## SrAl2(P2O7)2 (P-1)
DFT (r2SCAN) results
mean on-site interatomic force constant (IFC) for Sr: 95 N/m
mean on-site interatomic force constant (IFC) for Al: 316 N/m
mean on-site interatomic force constant (IFC) for P: 1062 N/m
mean on-site interatomic force constant (IFC) for O: 396 N/m

## RbBaPS4 (#62)
r2SCAN+rVV10 results
per-axis rms displacement of Rb atoms from equilibrium at 0 K: 0.062 Å
per-axis rms displacement of Ba atoms from equilibrium at 0 K: 0.042 Å
per-axis rms displacement of P atoms from equilibrium at 0 K: 0.049 Å
per-axis rms displacement of S atoms from equilibrium at 0 K: 0.061 Å

## Sn3TeSeS (#11), mobile electrons
r2SCAN with spin–orbit coupling results
remark: The undoped crystal's own electrons and holes change the coefficient by 10 μV/K or more up to 10¹⁸ per cm³ at 600 K and up to 10¹⁹ at 900 K, and the second set's often at heavier doping and lower temperature too. Those values hang on the gap, and on giving electrons and holes the same relaxation time. r2SCAN usually makes a gap too narrow. HSE06 gives these bands a gap of 0.54 eV
maximum PF/τ at 300 K with a Seebeck coefficient of at least 100 μV/K in magnitude: 3.4 ×10¹⁰ W/(m K² s)
maximum PF/τ at 600 K with a Seebeck coefficient of at least 100 μV/K in magnitude: 9.5 ×10¹⁰ W/(m K² s)
maximum PF/τ at 900 K with a Seebeck coefficient of at least 100 μV/K in magnitude: 25 ×10¹⁰ W/(m K² s)

## TiPtSi (#62)
r2SCAN with spin–orbit coupling results
remark: The undoped crystal's own electrons and holes change the coefficient by 10 μV/K or more up to 10²¹ per cm³ at 300 K, up to 10²¹ at 600 K and up to 10²¹ at 900 K, and the second set's often at heavier doping and lower temperature too. Those values hang on the overlap, and on giving electrons and holes the same relaxation time. HSE06 gives these bands no gap
intrinsic Seebeck coefficient along the c axis at 300 K: 35 μV/K
intrinsic Seebeck coefficient along the c axis at 600 K: 9 μV/K
intrinsic Seebeck coefficient along the c axis at 900 K: -14 μV/K

## Sr2Zn2O2TeSe (#156)
HSE06 with spin–orbit coupling results
undoped Seebeck coefficient α at 900 K (scattering rate ∝ DOS): -586 μV/K

## BaSeS (#63)
r2SCAN+rVV10 results
remark: without LO-TO splitting
ω_max(Γ): 383 cm^-1

## SmMg2H7 (P41212)
DFT (r2SCAN) results
NLO coefficient d_powder: 0.00 pm/V
largest nonlinear optical coefficient d with fundamental and second harmonic polarised in the same direction: 0.00 pm/V

## BaIrO3 (#15)
DFT (r2SCAN) results
percentage change in lattice constant a for a volume change of 1%: 0.40
percent change in lattice parameter b per 1% change in volume: 0.28
% change in c per 1% change in cell volume: 0.33

## Sr4BiAsO (#107)
r2SCAN+rVV10 results
Sr c-axis RMS displacement at 298 K: 0.111 Å
root mean square atomic displacement (Sr, ⊥ c, 298 K): 0.112 Å
Bi c-axis RMS displacement at 298 K: 0.088 Å
root mean square atomic displacement (Bi, ⊥ c, 298 K): 0.102 Å
As c-axis RMS displacement at 298 K: 0.092 Å
root mean square atomic displacement (As, ⊥ c, 298 K): 0.106 Å

## NiPS3 (#12), temperature: 600 K
r2SCAN+rVV10 results
100 × F_cubic/F_harmonic at classical thermal displacements: 21
four-phonon percentage of the total scattering rate of heat-carrying phonons: 8
coherences' conductivity κC as a percentage of total lattice thermal conductivity: 5

## Pb3ZrTi2O9 (#8)
DFT (r2SCAN) results
frequency of the most intense IR-active phonon: 208 cm^-1
intensity of the strongest IR band: 3453 km/mol
IR intensity summed over all modes: 22588 km/mol
highest polar longitudinal optical phonon frequency: 821 cm^-1

## PrOBr (P4/nmm), electrons
hybrid DFT (HSE06) results
S (300 K, doping 1e+18 cm⁻³): -527 μV/K
S (300 K, doping 1e+19 cm⁻³): -333 μV/K
S (300 K, doping 1e+20 cm⁻³): -173 μV/K
S (300 K, doping 1e+21 cm⁻³): -103 μV/K